HSE06 run on monoclinic Ga2O3, oxygen divacancy, charge +1, spin 1/2, on the O site with 3 Ga at a mean 1.91 Å and the O site with 3 Ga at a mean 1.87 Å, about C1 symmetry, nucleus: Ga with 5 O at 1.91 to 2.04 Å, 3.34 Å from the atom with the most spin (remark: this charge is never the stable one; the isotropic part lacks core polarization) finished: principal ⁶⁹Ga hyperfine value (smallest in size) = 222 MHz, principal ⁶⁹Ga hyperfine value (middle in size) = 222 MHz, principal ⁶⁹Ga hyperfine value (largest in size) = 263 MHz
HSE06 run on monoclinic ZrO2 (space group P21/c, No. 14), substitutional Ga impurity at the Zr site, charge 0, spin 1/2, about C1 symmetry, nucleus: Ga with 6 O at 1.91 to 2.16 Å, part of the defect, 2.16 Å from the atom with the most spin (remark: a lower, rearranged state exists; the isotropic part lacks core polarization) finished: principal ⁶⁹Ga hyperfine value (smallest in size) = -39.3 MHz, principal ⁶⁹Ga hyperfine value (middle in size) = -39.8 MHz, principal ⁶⁹Ga hyperfine value (largest in size) = -41.7 MHz
HSE06 run on wurtzite GaN, substitutional Fe impurity at the Ga site paired with a substitutional P impurity at the N site, charge 0, spin 5/2, about C3v symmetry, nucleus: Ga with 3 N at 1.93 to 1.94 Å and 1 P at 2.22 Å, 3.69 Å from the atom with the most spin, mean of 3 alike (remark: the isotropic part lacks core polarization) finished: principal ⁶⁹Ga hyperfine value (smallest in size) = 3.12 MHz, principal ⁶⁹Ga hyperfine value (middle in size) = 3.76 MHz, principal ⁶⁹Ga hyperfine value (largest in size) = 7.41 MHz
HSE06 run on zinc-blende GaAs (space group F-43m), Si on Ga's site next to a vacancy of As, charge +1, spin 1/2, about Cs symmetry, nucleus: Ga with 4 As at 2.44 to 2.49 Å, 4.04 Å from the atom with the most spin, mean of 2 alike (remark: this charge is never the stable one; the isotropic part lacks core polarization) finished: principal ⁶⁹Ga hyperfine value (smallest in size) = 63.9 MHz, principal ⁶⁹Ga hyperfine value (middle in size) = 65.0 MHz, principal ⁶⁹Ga hyperfine value (largest in size) = 89.6 MHz
HSE06 run on zinc-blende GaP (space group F-43m), S on P's site next to a vacancy of Ga, charge 0, spin 1, about C3v symmetry, nucleus: Ga with 4 P at 2.34 to 2.37 Å, 2.34 Å from the atom with the most spin, mean of 3 alike (remark: the isotropic part lacks core polarization) finished: principal ⁶⁹Ga hyperfine value (smallest in size) = -22.3 MHz, principal ⁶⁹Ga hyperfine value (middle in size) = -24.1 MHz, principal ⁶⁹Ga hyperfine value (largest in size) = -25.4 MHz